DFT results

According to DFT (LDA), Pca2₁ HfO2 with 6.25% Gd on cation sites, compensated by vacancies on 1.56% of O sites ((111) film with εxx = εyy = -3% in the film plane, one Hf30Gd2O63 SQS supercell, homogeneous reversal via space group Pbcm, O atoms traversing the cation planes) (remark: the same calculation in r2SCAN+rVV10 missed its lab check; real films switch at far lower fields) has a forward intrinsic coercive field (maximum-slope estimate from the switching path) of 15.1 MV/cm and a homogeneous-switching coercive field from the path's steepest slope, backward of 15.5 MV/cm.